Computed values

* TiVB (space group P-62m): r2SCAN meta-GGA volume per atom 11.6 A^3/atom
* BaCdInH (space group P4/nmm): rev-vdW-DF2 ΔEf -0.39 eV/atom
* LiBaP (space group P-6m2): r2SCAN+rVV10 (remark: without LO-TO splitting) top zone-centre optical mode 379 cm^-1
* Hg₂W₂O₇ (space group P-1): r2SCAN meta-GGA volume per atom 16.5 A^3/atom
* Lu₅NiPb₃ (space group P6₃/mcm): PBEsol, Reuss's bound at 300 K PBEsol Reuss bulk modulus KR at 300 K 63 GPa
* LiBiNb₂O₇ (space group Aem2): HSE06 hybrid DFT volume per atom 13.8 A^3/atom
* K2NbOBr5 (space group Imm2): derived from a switching path (energies and Berry phases in r2SCAN+rVV10) ideal switching field normalised to the depolarisation field P/ε0 5.63 %, polar well depth as a percentage of the barrier height 100 %
* Sn(SO₄)Br₂ (space group P-1): r2SCAN+rVV10 total magnetic moment per atom 0.00 μB per atom